With PBEsol on HSE06 geometries, we obtain for a Cu substitutional (Cu_Si) in Si (silicon) (charge 0, spin 1/2, about Cs symmetry, nucleus: Si with 4 Si at 2.34 to 2.36 Å, 2.34 Å from the atom with the most spin, mean of 2 alike) (remark: not the lowest state that a search found; not HSE06's ground state; a mean over unlike nuclei or directions; may be spin-contaminated; sensitive to the k-mesh) a Voronoi spin population of the atom of 0.032 electrons.